Simulation summary

HSE06+D3 gives Cu₇RuV₈O₃₂ (space group No. 1) (remark: the magnetic order is undecided) a maximum local magnetic moment of 1.49 Bohr magnetons, a saturation magnetization of 0.07 T and a lowest energy among non-FM spin configurations, referenced to FM of -1 meV per magnetic atom. rev-vdW-DF2 predicts that the NaHf₃Te₆(0001) surface (space group No. 164) has a surface formation energy of 0.20 J/m^2. r²SCAN+D4 gives the HfSiTe(0 0 1) surface (space group No. 129) a vacuum work function of 4.77 eV. r2SCAN predicts that Ti₅Si₂C₃ MAX phase has a surface energy γ of the lowest-energy face in its most stable termination of 2.01 J/m^2 and a work function of the most stable termination of the lowest-energy surface of 4.06 eV. In the lab, FeBO3 (R-3c) shows a bulk modulus of 223.5 GPa (trigonal, 298 K, adiabatic, Hill average of single-crystal stiffnesses, Brillouin scattering). r²SCAN+U+rVV10 gives calcite-type FeBO₃ a bulk modulus of 201 GPa. r2SCAN predicts that GdNi₄Al (space group No. 65) has an atomic volume of 13.9 Å^3/atom. r²SCAN+rVV10 predicts that the SiC₆P₂H₁₈Cl₄(1 1 0) surface (space group No. 14) has a surface formation energy of 0.15 J/m^2. r2SCAN gives Fe5Al6 (space group I4/mmm) (elements: metals) a lowest antisite pair formation energy of 0.92 eV. HSE06 gives C₆O₂F₄ (space group No. 14) a calculated E_gap of 2.73 eV. r2SCAN predicts that NaPd₂Si₂ (space group No. 139) has an elongation of the Wulff polyhedron of 1, a flatness of the Wulff construction of 1.17, a fractional area of the dominant set of symmetry-equivalent faces on the Wulff polyhedron of 35.2 %, a weighted surface energy of the Wulff shape of 0.92 J/m^2, a 5 nm particle formation energy of -0.368 eV atom⁻¹ and a particle sphericity from the Wulff construction of 0.95. the study of adsorption in BEEF-vdW (on RPBE's structures) predicts that the Mo₆Ni₇(0001) surface (space group No. 166) has a σ_BEEF-vdW(ΔE_ads(H)) of 0.07 eV, a σ_BEEF-vdW(ΔE_ads(Cl)) of 0.29 eV and a spread of the difference between the H* and Cl* binding energies across the BEEF-vdW ensemble of 0.24 eV. HSE06 predicts that Mg₂Ge₃O₈ (space group No. 166) has a calculated smallest direct band-gap energy E_g,dir of 4.42 eV. HSE06 predicts that K₂LiAlP₂ (space group No. 72) has a calculated smallest direct band-gap energy E_g,dir of 3.05 eV. r2SCAN gives Nb₂NiP (space group No. 11) (remark: −2.02 eV on another face) an E_ad of N using r²SCAN of -2.33 eV. r²SCAN+rVV10 gives Sc₂GeS (space group No. 141) an enthalpy of formation of -1.57 eV atom⁻¹. r2SCAN predicts that the PrHf₄N₆(1 3 0) surface (space group No. 63) has a vacuum work function of 1.91 eV.